DFT results

| formula | symmetry | functional | result |
|---|---|---|---|
| SnGeSSe | Pmc21 | DFT-LDA | frequency of the lowest Γ-point optical mode (negative values denote imaginary frequencies) 41.95 cm^-1 |
| ordered Hf0.25Zr0.75 | P-6m2 | GGA-PBEsol | frequency of the lowest Γ-point optical mode (negative values denote imaginary frequencies) 45.53 cm^-1 |
| In3PSb2 | Imm2 | SevenNet-0 (machine-learned potential) | frequency of the lowest Γ-point optical mode (negative values denote imaginary frequencies) 42.79 cm^-1 |
| HfSnS2Se2 | Pm | PET-OMat-S+D3(BJ) (machine-learned potential) | frequency of the lowest Γ-point optical mode (negative values denote imaginary frequencies) 52.37 cm^-1 |
| Ni2CuSn | Ama2 | MACE-MPA-0 (machine-learned potential) | frequency of the lowest Γ-point optical mode (negative values denote imaginary frequencies) 81.62 cm^-1 |
| PdNiGaAl | P4mm | GGA-PBEsol | frequency of the lowest Γ-point optical mode (negative values denote imaginary frequencies) 106.2 cm^-1 |
| SiV2MoO10 | P-4 | PBE+D3(BJ) | frequency of the lowest Γ-point optical mode (negative values denote imaginary frequencies) 117.2 cm^-1; ⟨ε∞⟩ 4.964 |
| HfZrN2 | P-6m2 | DFT-LDA | frequency of the lowest Γ-point optical mode (negative values denote imaginary frequencies) 167.7 cm^-1 |